DFT results

r²SCAN run on SiGe (F-43m) at a substitutional O doping level of 3.7×10²⁰ cm⁻³ (Si-site dopant fraction x = 1.56%), non-SOC calculation, atomically ordered alloy, regular array of charge-neutral dopants, local symmetry 3m, undoped lattice constants from r2SCAN (remark: not checked against measurements; another form is close in energy, and other methods may prefer it; one dopant per cell can't show mixed charge states) finished: no. of free carriers per dopant (host conduction or valence band) = 0.00